Q: What does PET-OMAD-S (machine-learned potential) give for Cd2Mg4S5Se [R3m]?
A: The lowest zone-center optical phonon frequency (negative if imaginary) is 26.84 1/cm.

Task: estimate the r2SCAN result for AgAlS2 [P42/m] (on the lattice of AgAlSe2).
Answer: lowest zone-center optical phonon frequency (negative if imaginary) 44.65 1/cm

Q: What does BLYP give for PbVO2H [P4/mmm] (remark: not the ground state)?
A: The lowest zone-center optical phonon frequency (negative if imaginary) is -46.98 1/cm.

Task: estimate the MACE-MPA-0 (machine-learned potential) result for Li2In2STe3 [C2].
Answer: lowest zone-center optical phonon frequency (negative if imaginary) 52.80 1/cm

Q: What does HSE12 give for hexagonal close-packed lutecium (+3% (11-20) biaxial strain)?
A: The lowest zone-center optical phonon frequency (negative if imaginary) is 52.64 1/cm.

Task: estimate the r2SCAN result for CuPd3Fe2 [P4/mmm, no. 123] (constrained to the Fe2Pd3Au lattice).
Answer: lowest zone-center optical phonon frequency (negative if imaginary) 64.81 1/cm

Task: estimate the HSE06 result for Al3GaN3As [P3m1, no. 156].
Answer: lowest zone-center optical phonon frequency (negative if imaginary) 64.96 1/cm

Task: estimate the HSE06 result for Al2GeS [I-42d, no. 122] (-0.5% (110) biaxial strain).
Answer: lowest zone-center optical phonon frequency (negative if imaginary) 99.94 1/cm

Task: estimate the r2SCAN result for Cu3Ni3Sn2 [Fmmm] (-1.5% biaxial strain in the (100) plane).
Answer: lowest zone-center optical phonon frequency (negative if imaginary) 72.26 1/cm

Q: What does PBEsol give for MgLiP [R-3m, no. 166]?
A: The lowest zone-center optical phonon frequency (negative if imaginary) is 140.9 1/cm, the lattice thermal conductivity at room temperature, averaged over x, y and z is 6.277 W/m·K, the lattice thermal conductivity perpendicular to the c axis at room temperature is 7.164 W/m·K, the c-axis phonon thermal conductivity κ_ph at room temperature is 4.501 W/m·K, the isotopically pure lattice thermal conductivity κ_pure at room temperature, averaged over x, y and z is 6.410 W/m·K and the one-third of the trace of the high-frequency dielectric tensor is 6.887.

Task: estimate the EAM (force field) result for Al3PdZr2 [R-3m, no. 166] (uniaxially strained by -1.5% along [1-100]) (remark: doubtful: it relaxed to a cell whose proportions differ from the given one's by over 8%).
Answer: lowest zone-center optical phonon frequency (negative if imaginary) 81.25 1/cm

Q: What does PBEsol give for Sn2Cu5Ni [Amm2, no. 38]?
A: The lowest zone-center optical phonon frequency (negative if imaginary) is 84.98 1/cm, the electron-phonon interaction constant lambda is 0.313 and the mean free path of electrons at room temperature is 10.48 nm.

Task: estimate the HSE06 result for InZn2Hf3 [P4/mmm, no. 123] (uniaxially strained by +1% along [001]).
Answer: lowest zone-center optical phonon frequency (negative if imaginary) 61.21 1/cm

Q: What does SevenNet-l3i5+D3(BJ) (machine-learned potential) give for RbK2I3 [P-3m1]?
A: The lowest zone-center optical phonon frequency (negative if imaginary) is 40.68 1/cm.

Task: estimate the HSE06+D3 result for Al2Cd2S2Se3 [P-3m1, no. 164] (constrained to the Mg2Al2S2Se3 lattice).
Answer: lowest zone-center optical phonon frequency (negative if imaginary) 38.91 1/cm

Q: What does SevenNet-l3i5 (machine-learned potential) give for Mo2Al [P-3m1]?
A: The lowest zone-center optical phonon frequency (negative if imaginary) is 132.4 1/cm.

Task: estimate the HSE06+D3(BJ) result for SbI3Br2Cl6 [P-1, no. 2] (under 6 GPa pressure).
Answer: lowest zone-center optical phonon frequency (negative if imaginary) 66.65 1/cm

Q: What does PBEsol give for Zn2Pt [P-3m1, no. 164] (constrained to the PtAu2 lattice)?
A: The lowest zone-center optical phonon frequency (negative if imaginary) is 55.78 1/cm.

Q: What does PET-OMat-S (machine-learned potential) give for In2Al2N3As [Pmm2]?
A: The lowest zone-center optical phonon frequency (negative if imaginary) is 72.83 1/cm.

Q: What does HSE06 give for ReMoV2 [F-43m, no. 216]?
A: The lowest zone-center optical phonon frequency (negative if imaginary) is 213.8 1/cm.

Q: What does PET-MAD-S 1.6 (machine-learned potential) give for baddeleyite titanium(IV) oxide?
A: The lowest zone-center optical phonon frequency (negative if imaginary) is 117.4 1/cm.

Task: estimate the r2SCAN result for SrIn2O4 [Pnma] (-0.8% biaxial strain in the (001) plane).
Answer: lowest zone-center optical phonon frequency (negative if imaginary) 73.04 1/cm, one-third of the trace of the high-frequency dielectric tensor 4.166 and directionally averaged long-wavelength refractive index 2.041

Task: estimate the PBEsol result for PdAlTe4 [C2/m] (-1.6% biaxial strain in the (001) plane).
Answer: lowest zone-center optical phonon frequency (negative if imaginary) 62.65 1/cm

Q: What does PBEsol give for PtIr5 [Cmmm, no. 65] (-1% (001) biaxial strain)?
A: The lowest zone-center optical phonon frequency (negative if imaginary) is 115.0 1/cm.